Calculated properties

1. HfCu2P2 in P-3m1: r2SCAN meta-GGA electron phonon coupling lambda 0.13, three lowest branches share of lambda 20 %, superconducting temperature 0.00 K, superconducting temperature anisotropic 0.00 K, Sommerfeld coefficient with phonon enhancement 1.3 mJ/(K² mol of formula units), states of both spins at Fermi level 0.10 per eV per atom
2. Lu3SnC in Pm-3m: r2SCAN meta-GGA electron phonon coupling lambda 0.28, three lowest branches share of lambda 24 %, superconducting temperature 0.00 K, superconducting temperature anisotropic 0.00 K, Sommerfeld coefficient with phonon enhancement 6.3 mJ/(K² mol of formula units), states of both spins at Fermi level 0.42 per eV per atom